Calculated properties

Mg₄TeSe₂S (P4̄m2, No. 115), Li-on-Mg substitution | the study of a defect (r2SCAN+rVV10, against HSE06's band edges, with one trapped carrier's self-interaction removed) | E_f(defect) at EF = (EV + EC)/2 for the most favorable chemical potentials: 0.33 eV